Simulation summary

According to PBEsol (partly with r2SCAN force constants) + T-matrix, Zr on C's site in 4H-SiC (P63mc) (4H polytype, quasi-cubic (k) C site, charge +2, Zr relaxed off the site) (remark: not checked against measurements; the defect's scattering is probably a little low; a weak resonance can come from the cell's size; from a small supercell, whose images affect the defect strongly) has a resonance frequency for phonon scattering of 2.9 THz.